Simulation summary

r²SCAN gives As on Ge's site next to Ga on Ge's site in diamond-cubic Ge [Fd-3m] (at the measured lattice, charge 0) an average partial charge from Bader analysis of 3 germanium atoms 3.0 Å away from the defect center of -0.09 e, an average partial charge from Bader analysis of 3 germanium atoms 3.1 Å away from the defect center of 0.11 e, an average partial charge from Bader analysis of 5 germanium atoms 4.2 Å away from the defect center of 0.00 e and an average partial charge from Bader analysis of 3 germanium atoms 5.0 Å away from the defect center of 0.00 e.